In3GaSe3S (P3m1), neutral Se-on-S antisite, 32-atom cell, from the pure elements by PET-OMat-S+D3(BJ) (machine-learned potential) -> defect formation energy 0.22 eV